First-principles data

compound; system; functional; remark; ground-state QTAIM charge of Co [e]; Co Bader charge (core-hole state, incl. hole charge) [e]; spin magnetic moment localised on the cobalt site in the ground state (GS) [μ_B]; local spin magnetic moment on Co in the core-hole state [μ_B]
bare Co(0001) surface; "surface Co atom (bonded to 9 Co, and to W of the adsorbate; 0.1 Å below the adsorbate-free surface's top heavy atom) beside reacted WOCl4 (split into Cl3OW (on Co) and Cl (on Co)), surface concentration Γ = 1.19 nm⁻²"; r2SCAN on r2SCAN+rVV10 geometries; other products may be lower; -0.26; -0.31; 1.46; 0.34